Relaxed structures from a DFT study of these cases:
- interstitial N in TiSi2 (Cmcm)
- interstitial N next to a vacancy of Ti in TiSi2 (Cmcm)
- interstitial N next to a vacancy of Si in TiSi2 (Cmcm)

They can include metastable forms and reference structures, such as a clean host or a free molecule. Learned potentials proposed many of the starting structures, and made any amorphous part.

A periodic cell (NSi144Ti72), relaxed in r2SCAN:
217
Lattice="-10.5825 0 -10.6963 10.5825 0 -10.6963 10.5825 -13.5139 0" pbc="T T T"
Si 1.764 -3.371 -20.476
Ti 7.036 -12.108 -18.727
Ti 10.571 -12.131 -18.72
Si 5.285 -10.122 -18.719
Si 8.808 -10.13 -18.719
Si 3.527 -7.545 -18.716
Si 7.06 -7.55 -18.722
Ti 5.313 -5.377 -18.725
Ti 1.764 -5.33 -18.704
Si 3.586 -3.398 -18.727
Si -1.843 -0.774 -18.741
Si 1.764 -0.7 -18.576
Si 8.766 -12.736 -16.936
Si 12.346 -12.319 -16.936
Si 7.047 -10.136 -16.936
Si 10.569 -10.132 -16.936
Ti 8.819 -8.151 -16.936
Ti 5.292 -8.146 -16.936
Si 3.542 -5.969 -16.936
Si 7.073 -5.977 -16.936
Si 1.764 -3.44 -16.936
Si 5.354 -3.424 -16.936
N 1.764 -1.63 -16.936
Ti -0.249 -1.416 -16.936
Ti 3.777 -1.416 -16.936
Si 1.764 -0.7 -15.296
Ti 3.523 -12.113 -15.15
Ti 10.571 -12.131 -15.152
Ti 14.121 -12.131 -15.152
Si 1.764 -10.126 -15.152
Si 5.285 -10.122 -15.152
Si 8.808 -10.13 -15.153
Si 12.346 -10.123 -15.151
Si 0 -7.545 -15.155
Si 3.527 -7.545 -15.155
Si 10.586 -7.541 -15.152
Ti 1.764 -5.33 -15.168
Ti 7.036 -12.108 -15.145
Si 7.06 -7.55 -15.15
Ti -1.786 -5.377 -15.146
Ti 5.313 -5.377 -15.146
Ti 8.832 -5.37 -15.146
Si -0.058 -3.398 -15.145
Si 3.586 -3.398 -15.145
Si 7.088 -3.383 -15.141
Si -5.311 -0.785 -15.147
Si -1.843 -0.774 -15.131
Si 5.371 -0.774 -15.131
Si 5.282 -12.729 -13.362
Si 8.807 -12.711 -13.367
Si 12.346 -12.716 -13.365
Si 15.886 -12.711 -13.367
Si 0.002 -10.136 -13.369
Si 3.525 -10.136 -13.369
Si 7.05 -10.134 -13.368
Si 10.584 -10.147 -13.37
Si 14.108 -10.147 -13.37
Ti 8.823 -8.156 -13.372
Ti 12.346 -8.15 -13.367
Ti 1.764 -8.146 -13.373
Ti 5.291 -8.148 -13.369
Si 0 -5.966 -13.376
Si 3.527 -5.966 -13.376
Si 7.064 -5.971 -13.365
Si 10.587 -5.969 -13.364
Si -1.78 -3.381 -13.37
Si 1.764 -3.371 -13.395
Si 5.307 -3.381 -13.37
Si 8.835 -3.388 -13.358
Ti -3.553 -1.398 -13.354
Ti 0.007 -1.384 -13.432
Ti 3.521 -1.384 -13.432
Ti 7.081 -1.398 -13.354
Ti 0.003 -12.117 -11.585
Ti 3.525 -12.117 -11.585
Ti 7.055 -12.117 -11.588
Ti 10.585 -12.117 -11.59
Ti 14.107 -12.117 -11.59
Ti 17.638 -12.117 -11.588
Si -1.763 -10.129 -11.586
Si 1.764 -10.128 -11.589
Si 5.29 -10.129 -11.586
Si 8.82 -10.129 -11.589
Si 12.346 -10.128 -11.586
Si 15.873 -10.129 -11.589
Si -3.528 -7.55 -11.588
Si 7.055 -7.55 -11.588
Si 0.002 -7.546 -11.592
Si 3.526 -7.546 -11.592
Si 10.584 -7.546 -11.583
Si 14.108 -7.546 -11.583
Ti -5.295 -5.365 -11.581
Ti -1.76 -5.365 -11.595
Ti 1.764 -5.361 -11.592
Ti 5.288 -5.365 -11.595
Ti 8.822 -5.365 -11.581
Ti 12.346 -5.361 -11.583
Si -7.062 -3.368 -11.567
Si -3.528 -3.38 -11.588
Si 0.007 -3.368 -11.609
Si 3.521 -3.368 -11.609
Si 7.055 -3.38 -11.588
Si 10.59 -3.368 -11.567
Si -8.819 -0.788 -11.561
Si -5.304 -0.79 -11.571
Si -1.751 -0.79 -11.604
Si 1.764 -0.788 -11.614
Si 5.278 -0.79 -11.604
Si 8.832 -0.79 -11.571
Si 1.764 -12.716 -9.81
Si 5.303 -12.711 -9.808
Si 8.829 -12.729 -9.814
Si 12.346 -12.732 -9.812
Si 15.864 -12.729 -9.814
Si 19.389 -12.711 -9.808
Si 0.002 -10.147 -9.805
Si 3.526 -10.147 -9.805
Si 7.06 -10.134 -9.807
Si 10.585 -10.136 -9.806
Si 14.108 -10.136 -9.806
Si 17.633 -10.134 -9.807
Ti -1.759 -8.156 -9.804
Ti 1.764 -8.15 -9.808
Ti 5.287 -8.156 -9.804
Ti 8.819 -8.148 -9.806
Ti 12.346 -8.146 -9.802
Ti 15.873 -8.148 -9.806
Si -3.518 -5.971 -9.81
Si 0.005 -5.969 -9.812
Si 3.523 -5.969 -9.812
Si 7.046 -5.971 -9.81
Si 10.583 -5.966 -9.799
Si 14.11 -5.966 -9.799
Si -5.275 -3.381 -9.805
Si -1.748 -3.388 -9.817
Si 1.764 -3.388 -9.817
Si 5.275 -3.388 -9.817
Si 8.803 -3.381 -9.805
Ti -3.502 -1.398 -9.822
Ti 0.01 -1.396 -9.82
Ti 3.518 -1.396 -9.82
Ti 7.029 -1.398 -9.822
Ti -7.062 -1.384 -9.744
Ti 10.589 -1.384 -9.744
Ti 3.539 -12.131 -8.024
Ti 7.074 -12.108 -8.03
Ti 10.587 -12.113 -8.025
Ti 14.105 -12.113 -8.025
Si 1.764 -10.123 -8.025
Si 5.302 -10.13 -8.023
Si 8.825 -10.122 -8.023
Si 12.346 -10.126 -8.023
Si 0.003 -7.541 -8.023
Si 3.524 -7.541 -8.023
Si 7.05 -7.55 -8.025
Si 10.583 -7.545 -8.02
Ti -1.75 -5.37 -8.029
Ti 1.764 -5.365 -8.026
Ti 5.278 -5.37 -8.029
Ti 8.797 -5.377 -8.029
Si -3.495 -3.383 -8.035
Si 0.009 -3.375 -8.029
Si 3.519 -3.375 -8.029
Si 7.022 -3.383 -8.035
Si 10.524 -3.398 -8.031
Si -5.212 -0.774 -8.045
Si -1.744 -0.785 -8.028
Si 1.764 -0.785 -8.026
Si 5.271 -0.785 -8.028
Si 5.344 -12.736 -6.24
Si 8.833 -12.73 -6.24
Si 12.346 -12.726 -6.24
Si 15.86 -12.73 -6.24
Si 3.541 -10.132 -6.24
Si 7.064 -10.136 -6.24
Si 10.585 -10.135 -6.24
Si 14.108 -10.135 -6.24
Ti 1.764 -8.166 -6.24
Ti 5.291 -8.151 -6.24
Ti 8.818 -8.146 -6.24
Ti 12.346 -8.15 -6.24
Si 0.006 -5.968 -6.24
Si 3.522 -5.968 -6.24
Si 7.037 -5.977 -6.24
Si 10.568 -5.969 -6.24
Si -1.742 -3.4 -6.24
Si 1.764 -3.39 -6.24
Si 5.27 -3.4 -6.24
Si 8.756 -3.424 -6.24
Ti -3.486 -1.412 -6.24
Ti 0.004 -1.4 -6.24
Ti 3.523 -1.4 -6.24
Ti 7.013 -1.412 -6.24
Ti 10.587 -12.113 -4.454
Si 5.302 -10.13 -4.456
Si 8.825 -10.122 -4.456
Si 3.524 -7.541 -4.456
Si 7.05 -7.55 -4.454
Ti 1.764 -5.365 -4.453
Ti 5.278 -5.37 -4.45
Si -1.744 -0.785 -4.451
Si 1.764 -0.785 -4.453
Ti 7.074 -12.108 -4.449
Si 0.009 -3.375 -4.45
Si 3.519 -3.375 -4.45
Si 7.022 -3.383 -4.445
Si 8.829 -12.729 -2.665
Si 12.346 -12.732 -2.667
Si 7.06 -10.134 -2.672
Ti 5.287 -8.156 -2.675
Ti 8.819 -8.148 -2.673
Si 3.523 -5.969 -2.667
Si 7.046 -5.971 -2.669
Si 1.764 -3.388 -2.662
Si 5.275 -3.388 -2.662
Ti 0.01 -1.396 -2.659
Ti 3.518 -1.396 -2.659

A periodic cell (NSi144Ti72), relaxed in r2SCAN:
217
Lattice="-10.5825 0 -10.6963 10.5825 0 -10.6963 10.5825 -13.5139 0" pbc="T T T"
Si 1.764 -3.272 -20.501
Ti 7.053 -12.12 -18.72
Ti 10.58 -12.113 -18.719
Si 8.814 -10.131 -18.721
Si 3.558 -7.595 -18.654
Si 7.042 -7.544 -18.721
Ti 5.252 -5.362 -18.723
Si 0.017 -3.373 -18.718
Si 3.511 -3.373 -18.718
Si -1.764 -0.783 -18.718
Si 1.764 -0.776 -18.717
Ti 1.764 -5.342 -18.551
Si 8.817 -12.725 -16.935
Si 12.346 -12.718 -16.934
Si 7.054 -10.146 -16.935
Si 10.58 -10.14 -16.94
Ti 5.301 -8.161 -16.919
Ti 8.81 -8.153 -16.943
Si 3.546 -5.974 -16.891
Si 7.041 -5.966 -16.942
Si -1.756 -3.381 -16.935
Si 1.764 -3.357 -16.913
Si 5.284 -3.381 -16.935
Ti -0.004 -1.378 -16.928
Ti 3.531 -1.378 -16.928
Ti 3.53 -12.122 -15.15
Ti 7.055 -12.125 -15.153
Ti 10.58 -12.122 -15.156
Ti 14.112 -12.122 -15.156
Si 8.818 -10.138 -15.159
Si 12.346 -10.134 -15.157
Si 10.578 -7.551 -15.179
Si 7.055 -7.534 -15.153
Ti 8.812 -5.358 -15.172
Si -3.528 -3.371 -15.153
Si 7.055 -3.371 -15.153
Si -5.289 -0.789 -15.155
Si -1.766 -0.789 -15.151
Si 1.764 -0.785 -15.15
Si 5.294 -0.789 -15.151
Si 1.764 -10.134 -15.149
Si 5.292 -10.138 -15.147
Si -0.004 -7.551 -15.127
Si 3.532 -7.551 -15.127
Ti -1.771 -5.358 -15.134
Ti 1.764 -5.362 -15.126
Ti 5.299 -5.358 -15.134
Si -0.004 -3.37 -15.142
Si 3.532 -3.37 -15.142
Si 5.293 -12.725 -13.371
Si 8.816 -12.728 -13.37
Si 12.346 -12.727 -13.371
Si 15.876 -12.728 -13.37
Si 3.53 -10.14 -13.366
Si 7.056 -10.146 -13.371
Si 10.581 -10.149 -13.377
Si 14.111 -10.149 -13.377
Ti 1.764 -8.153 -13.361
Ti 5.3 -8.153 -13.363
Ti 8.809 -8.161 -13.388
Ti 12.346 -8.164 -13.391
Si -0.008 -5.966 -13.354
Si 3.536 -5.966 -13.354
Si 7.069 -5.966 -13.364
Si 10.564 -5.974 -13.415
Si -1.77 -3.381 -13.365
Si 1.764 -3.378 -13.365
Si 5.297 -3.381 -13.365
Si 8.826 -3.381 -13.371
Ti -3.531 -1.394 -13.369
Ti -0.003 -1.393 -13.367
Ti 3.531 -1.393 -13.367
Ti 7.059 -1.394 -13.369
Ti 12.346 -5.342 -11.755
Si 10.552 -7.595 -11.652
Si 14.141 -7.595 -11.652
Ti -0.002 -12.113 -11.588
Ti 3.53 -12.113 -11.588
Ti 7.057 -12.12 -11.586
Ti 10.58 -12.134 -11.593
Ti 14.113 -12.134 -11.593
Ti 17.635 -12.12 -11.586
Si 12.346 -10.152 -11.595
Si 1.764 -10.129 -11.586
Si 5.296 -10.131 -11.586
Si 8.823 -10.14 -11.593
Si 15.87 -10.14 -11.593
Si -3.541 -7.544 -11.585
Si -0.006 -7.546 -11.581
Si 3.533 -7.546 -11.581
Si 7.068 -7.544 -11.585
Ti -5.33 -5.362 -11.584
Ti -1.779 -5.363 -11.58
Ti 1.764 -5.361 -11.585
Ti 5.306 -5.363 -11.58
Ti 8.858 -5.362 -11.584
Si -3.54 -3.375 -11.585
Si -0.005 -3.376 -11.584
Si 3.532 -3.376 -11.584
Si 7.068 -3.375 -11.585
Si 10.599 -3.373 -11.588
Si -8.819 -0.776 -11.59
Si -5.291 -0.783 -11.588
Si -1.767 -0.792 -11.588
Si 1.764 -0.792 -11.588
Si 5.295 -0.792 -11.588
Si 8.818 -0.783 -11.588
Si 1.764 -12.71 -9.805
Si 5.293 -12.718 -9.805
Si 8.819 -12.732 -9.805
Si 12.346 -12.73 -9.805
Si 15.874 -12.732 -9.805
Si 19.399 -12.718 -9.805
Si 10.582 -10.162 -9.805
Si 14.111 -10.162 -9.805
Si -0.004 -10.136 -9.805
Si 3.531 -10.136 -9.805
Si 7.066 -10.137 -9.805
Si 17.627 -10.137 -9.805
Ti 8.842 -8.159 -9.805
Ti 12.346 -8.212 -9.805
Ti 15.85 -8.159 -9.805
Ti -1.776 -8.148 -9.805
Ti 1.764 -8.149 -9.805
Ti 5.304 -8.148 -9.805
N 12.346 -6.084 -9.805
Si -3.556 -5.966 -9.805
Si -0.008 -5.966 -9.805
Si 3.535 -5.966 -9.805
Si 7.083 -5.966 -9.805
Si 10.594 -5.994 -9.805
Si 14.099 -5.994 -9.805
Si -5.308 -3.365 -9.805
Si -1.771 -3.382 -9.805
Si 1.764 -3.382 -9.805
Si 5.299 -3.382 -9.805
Si 8.835 -3.365 -9.805
Ti -7.052 -1.362 -9.805
Ti -3.53 -1.393 -9.805
Ti -0.003 -1.396 -9.805
Ti 3.53 -1.396 -9.805
Ti 7.057 -1.393 -9.805
Ti 10.579 -1.362 -9.805
Ti 3.53 -12.113 -8.022
Ti 7.057 -12.12 -8.024
Ti 10.58 -12.134 -8.017
Ti 14.113 -12.134 -8.017
Si 12.346 -10.152 -8.015
Si 1.764 -10.129 -8.024
Si 5.296 -10.131 -8.024
Si 8.823 -10.14 -8.017
Si 15.87 -10.14 -8.017
Si 10.552 -7.595 -7.958
Si -0.006 -7.546 -8.029
Si 3.533 -7.546 -8.029
Si 7.068 -7.544 -8.025
Ti -1.779 -5.363 -8.029
Ti 1.764 -5.361 -8.025
Ti 5.306 -5.363 -8.029
Ti 8.858 -5.362 -8.026
Si -3.54 -3.375 -8.025
Si -0.005 -3.376 -8.025
Si 3.532 -3.376 -8.025
Si 7.068 -3.375 -8.025
Si -5.291 -0.783 -8.021
Si -1.767 -0.792 -8.022
Si 1.764 -0.792 -8.022
Si 5.295 -0.792 -8.022
Si -0.008 -5.966 -6.256
Si 3.536 -5.966 -6.256
Si 5.293 -12.725 -6.238
Si 8.816 -12.728 -6.239
Si 12.346 -12.727 -6.239
Si 15.876 -12.728 -6.239
Si 3.53 -10.14 -6.244
Si 7.056 -10.146 -6.239
Si 10.581 -10.149 -6.232
Si 14.111 -10.149 -6.232
Ti 1.764 -8.153 -6.249
Ti 5.3 -8.153 -6.247
Ti 8.809 -8.161 -6.222
Ti 12.346 -8.164 -6.219
Si 7.069 -5.966 -6.246
Si 10.564 -5.974 -6.195
Si -1.77 -3.381 -6.245
Si 1.764 -3.378 -6.245
Si 5.297 -3.381 -6.245
Ti -3.531 -1.394 -6.241
Ti -0.003 -1.393 -6.243
Ti 3.531 -1.393 -6.243
Ti 7.059 -1.394 -6.241
Ti 7.055 -12.125 -4.457
Ti 10.58 -12.122 -4.454
Si 5.292 -10.138 -4.463
Si 8.818 -10.138 -4.451
Si 3.532 -7.551 -4.483
Si 7.055 -7.534 -4.457
Ti 1.764 -5.362 -4.484
Ti 5.299 -5.358 -4.476
Si -0.004 -3.37 -4.468
Si 3.532 -3.37 -4.468
Si -1.766 -0.789 -4.459
Si 1.764 -0.785 -4.46
Si 8.817 -12.725 -2.675
Si 12.346 -12.718 -2.676
Si 7.054 -10.146 -2.675
Si 10.58 -10.14 -2.67
Ti 5.301 -8.161 -2.691
Ti 8.81 -8.153 -2.667
Si 3.546 -5.974 -2.719
Si 7.041 -5.966 -2.668
Si 1.764 -3.357 -2.697
Si 5.284 -3.381 -2.675
Ti -0.004 -1.378 -2.682
Ti 3.531 -1.378 -2.682
Si 8.814 -10.131 -0.889
Si 3.511 -3.373 -0.892

A periodic cell (NSi144Ti71), relaxed in r2SCAN:
216
Lattice="-10.5825 0 -10.6963 10.5825 0 -10.6963 10.5825 -13.5139 0" pbc="T T T"
Si 1.826 -3.396 -20.543
Ti 7.063 -12.123 -18.719
Ti 10.59 -12.121 -18.719
Si 5.296 -10.135 -18.719
Si 8.822 -10.134 -18.719
Si 7.052 -7.552 -18.719
Si 3.505 -7.475 -18.719
Ti 5.259 -5.358 -18.719
Si 0.036 -3.371 -18.719
Si 3.465 -3.423 -18.719
Si -1.753 -0.802 -18.719
Si 1.79 -0.779 -18.719
Si 3.403 -5.872 -16.996
Si 8.829 -12.734 -16.939
Si 12.352 -12.729 -16.931
Si 3.542 -10.14 -16.943
Si 7.058 -10.138 -16.933
Si 10.585 -10.142 -16.935
Ti 5.299 -8.153 -16.943
Ti 8.821 -8.151 -16.935
Si 7.04 -5.974 -16.936
Si 1.826 -3.396 -16.894
Si 5.291 -3.383 -16.941
Ti 0.025 -1.435 -16.946
Ti 3.542 -1.387 -16.924
Ti 3.529 -12.117 -15.158
Ti 7.061 -12.122 -15.155
Ti 10.587 -12.121 -15.153
Si 1.765 -10.127 -15.155
Si 5.297 -10.126 -15.153
Si 8.823 -10.132 -15.152
Si 0.003 -7.514 -15.161
Si 3.544 -7.483 -15.18
Ti -1.732 -5.382 -15.213
Ti 5.285 -5.366 -15.154
Si 0.002 -3.379 -15.154
Si 7.053 -3.375 -15.154
Si -5.286 -0.788 -15.157
Si -1.753 -0.796 -15.158
Si 1.77 -0.8 -15.151
Ti 14.113 -12.119 -15.149
Si 12.348 -10.13 -15.148
Si 7.057 -7.541 -15.149
Si 10.585 -7.546 -15.149
Ti 1.759 -5.36 -15.149
Ti 8.818 -5.364 -15.15
Si 3.542 -3.361 -15.131
Si 5.298 -0.787 -15.145
Si 5.297 -12.721 -13.374
Si 8.822 -12.727 -13.374
Si 12.349 -12.725 -13.372
Si 15.879 -12.721 -13.366
Si 3.53 -10.136 -13.377
Si 7.056 -10.139 -13.371
Si 10.585 -10.137 -13.369
Si 14.112 -10.136 -13.364
Ti 1.767 -8.146 -13.381
Ti 5.292 -8.147 -13.373
Ti 8.822 -8.15 -13.369
Ti 12.35 -8.146 -13.36
Si -0.005 -5.97 -13.379
Si 3.526 -5.965 -13.369
Si 7.064 -5.96 -13.361
Si 10.578 -5.97 -13.362
Si -1.758 -3.393 -13.382
Si 1.76 -3.373 -13.37
Si 5.299 -3.385 -13.363
Si 8.824 -3.393 -13.358
Ti -3.521 -1.399 -13.379
Ti 0.001 -1.392 -13.364
Ti 3.533 -1.387 -13.362
Ti 7.062 -1.399 -13.362
Ti 0.004 -12.121 -11.588
Ti 3.531 -12.119 -11.592
Ti 7.059 -12.114 -11.587
Ti 10.582 -12.124 -11.591
Ti 14.111 -12.117 -11.583
Ti 17.643 -12.122 -11.586
Si -1.76 -10.132 -11.589
Si 1.765 -10.13 -11.592
Si 5.29 -10.132 -11.591
Si 8.825 -10.119 -11.587
Si 12.348 -10.127 -11.585
Si 15.879 -10.126 -11.587
Si -3.526 -7.541 -11.592
Si 0.003 -7.546 -11.592
Si 3.525 -7.547 -11.593
Si 7.052 -7.549 -11.588
Si 10.586 -7.514 -11.58
Si 14.126 -7.483 -11.561
Ti -5.297 -5.366 -11.587
Ti -1.764 -5.364 -11.591
Ti 1.757 -5.359 -11.596
Ti 5.285 -5.362 -11.589
Ti 12.341 -5.36 -11.591
Si -7.04 -3.361 -11.61
Si -3.53 -3.375 -11.587
Si -0.003 -3.37 -11.587
Si 3.524 -3.371 -11.587
Si 7.063 -3.387 -11.58
Si 10.584 -3.379 -11.587
Si -8.813 -0.8 -11.59
Si -5.284 -0.787 -11.596
Si -1.764 -0.788 -11.59
Si 1.763 -0.785 -11.586
Si 5.296 -0.788 -11.584
Si 8.83 -0.796 -11.583
Ti 8.85 -5.382 -11.528
Si 1.77 -12.729 -9.81
Si 5.294 -12.732 -9.807
Si 8.82 -12.73 -9.805
Si 12.346 -12.725 -9.804
Si 15.879 -12.722 -9.804
Si 19.412 -12.734 -9.802
Si 0.002 -10.142 -9.806
Si 3.526 -10.144 -9.806
Si 7.05 -10.137 -9.805
Si 10.58 -10.15 -9.806
Si 14.125 -10.14 -9.798
Si 17.641 -10.138 -9.808
Ti -1.762 -8.151 -9.805
Ti 1.761 -8.153 -9.807
Ti 5.285 -8.156 -9.809
Ti 12.362 -8.157 -9.831
Ti 15.882 -8.153 -9.798
Ti 8.82 -8.141 -9.802
Si -3.542 -5.974 -9.805
Si -0.003 -5.973 -9.807
Si 3.516 -5.973 -9.809
Si 7.028 -5.973 -9.812
Si -5.291 -3.383 -9.8
Si -1.767 -3.385 -9.806
Si 1.759 -3.381 -9.806
Si 5.28 -3.38 -9.807
Si 8.807 -3.385 -9.795
Ti -7.041 -1.387 -9.817
Ti -3.524 -1.393 -9.809
Ti -0.002 -1.393 -9.804
Ti 3.526 -1.391 -9.806
Ti 7.056 -1.394 -9.805
Ti 10.608 -1.435 -9.794
Si 13.986 -5.872 -9.745
Si 10.782 -6.006 -9.613
Ti 3.531 -12.121 -8.022
Ti 7.053 -12.124 -8.022
Ti 10.582 -12.115 -8.022
Ti 14.116 -12.13 -8.022
Si 1.766 -10.134 -8.022
Si 5.291 -10.132 -8.022
Si 8.809 -10.14 -8.022
Si 12.356 -10.144 -8.022
Si 10.611 -7.913 -8.022
Si -0.001 -7.546 -8.022
Si 3.521 -7.544 -8.022
Si 7.03 -7.534 -8.022
Ti -1.773 -5.362 -8.022
Ti 1.761 -5.361 -8.022
Ti 5.27 -5.358 -8.022
Ti 8.694 -5.363 -8.022
N 10.841 -5.145 -8.022
Si -3.541 -3.375 -8.022
Si -0.007 -3.374 -8.022
Si 3.518 -3.368 -8.022
Si 7.028 -3.369 -8.022
Si -5.288 -0.802 -8.022
Si -1.764 -0.792 -8.022
Si 1.763 -0.789 -8.022
Si 5.293 -0.785 -8.022
Si 10.782 -6.006 -6.431
Si 5.294 -12.732 -6.238
Si 8.82 -12.73 -6.24
Si 12.346 -12.725 -6.241
Si 15.879 -12.722 -6.24
Si 3.526 -10.144 -6.238
Si 7.05 -10.137 -6.24
Si 10.58 -10.15 -6.238
Ti 1.761 -8.153 -6.238
Ti 5.285 -8.156 -6.235
Ti 12.362 -8.157 -6.214
Ti 8.82 -8.141 -6.243
Si -0.003 -5.973 -6.237
Si 3.516 -5.973 -6.236
Si 7.028 -5.973 -6.232
Si -1.767 -3.385 -6.239
Si 1.759 -3.381 -6.239
Si 5.28 -3.38 -6.237
Si 8.807 -3.385 -6.249
Ti -3.524 -1.393 -6.235
Ti -0.002 -1.393 -6.241
Ti 3.526 -1.391 -6.239
Ti 7.056 -1.394 -6.239
Ti 7.059 -12.114 -4.457
Ti 10.582 -12.124 -4.453
Si 5.29 -10.132 -4.453
Si 8.825 -10.119 -4.457
Si 3.525 -7.547 -4.451
Si 7.052 -7.549 -4.456
Ti 5.285 -5.362 -4.455
Si -0.003 -3.37 -4.457
Si 3.524 -3.371 -4.457
Si 7.063 -3.387 -4.465
Si -1.764 -0.788 -4.454
Si 1.763 -0.785 -4.458
Ti 1.757 -5.359 -4.448
Si 8.822 -12.727 -2.67
Si 12.349 -12.725 -2.673
Si 7.056 -10.139 -2.673
Si 10.585 -10.137 -2.676
Ti 5.292 -8.147 -2.672
Ti 8.822 -8.15 -2.675
Si 3.526 -5.965 -2.676
Si 7.064 -5.96 -2.684
Si 1.76 -3.373 -2.674
Si 5.299 -3.385 -2.682
Ti 0.001 -1.392 -2.68
Ti 3.533 -1.387 -2.683
